DFT results

## Sn-doped GaN (P63mc, 2.78% of N sites substituted, 1.2×10²¹ cm⁻³), without spin-orbit coupling, periodic arrangement of neutral dopant atoms, undoped bulk r2SCAN cell dimensions
r2SCAN results
remark: not checked against measurements
calculated mean energy of the majority-spin Sn p level in the gap relative to the VBM: 1.31 eV
calculated bottom of the Sn p in-gap level in the majority-spin channel, referenced to the valence band maximum: 0.88 eV
calculated top of the majority-spin Sn p impurity band in the band gap, measured from the valence band maximum: 1.73 eV
occupancy of the majority-spin Sn p level in the band gap: 100 %
majority-spin Sn p gap-level weight on Sn: 34 %